{"formula": "Ta3N5", "sg": "Cmcm", "case": "Al on Ta's site, on the 8f site with 6 N neighbours at a mean 2.09 Å", "xc": "r2SCAN with HSE06 band edges", "highest stable charge [e]": 2, "lowest stable charge [e]": -2}